a shorted capacitor of polar (Pca21) Hf0.5Zr0.5O2 (001) between Ti-ended TiN(111) electrodes, 8 cation planes thick, ordered alloy, rock-salt TiN strained to fit the film, abrupt single-domain model, polarization counted from cubic fluorite, with 1/2 F added for each outermost cation at its top interface by TASK on r2SCAN+rVV10 geometries (remark: not checked against measurements; sensitive to spin; such voltages were far off in lab checks, mostly with the wrong sign) -> built-in voltage (top electron barrier minus bottom, at zero displacement field) -0.07 V
bare Ru(0001), reaction Ru(EtCp)(dmpd) → C14H19Ru* + H* (by C-H scission; Ru(EtCp)(dmpd) = (2,4-dimethylpentadienyl)(ethylcyclopentadienyl)ruthenium) at a full inhibitor layer of (dimethylamino)trimethylsilane (bound by SiMe3(NMe2) → SiC5H14N* + ½ H2; 1.9 per nm²), less one molecule per cell,, 1.57 nm² cell, gas at 10 Pa by transition-state theory on rev-vdW-DF2//r2SCAN+rVV10 (remark: not checked against measurements; an unconfirmed saddle; with estimated vibrations) -> log10 of the net rate per site in s⁻¹, ignoring competing reactions (150 °C) 4.2, log10 of the net rate per site in s⁻¹, ignoring competing reactions (250 °C) 4.1, log10 of the net rate per site in s⁻¹, ignoring competing reactions (350 °C) 4.1